Calculated properties

When NbSeS in P3m1, trigonal (m/n superlattice, m = 3, n = 3) is calculated with OFR2, the density of states within about 0.4 eV of the Fermi level is 0.550 states/eV per atom.
We ran DFT-PBEsol on NbIrSi in Pnma, orthorhombic and found that its density of states within about 0.4 eV of the Fermi level is 0.392 states/eV per atom.
We ran DFT-r2SCAN on Cr3Co in Pm-3n, cubic and found that its density of states within about 0.4 eV of the Fermi level is 0.909 states/eV per atom, its spin polarisation near the Fermi level is 5.09 % and its largest spin moment on one atom is 1.425 μB.
When MgY3Al2 in P4/mmm, tetragonal is calculated with DFT-HSE06, the density of states within about 0.4 eV of the Fermi level is 0.424 states/eV per atom.